Computed values

According to r2SCAN, CsBaHg4 in P6/mmm has a ΔE_f of -0.43 eV atom⁻¹.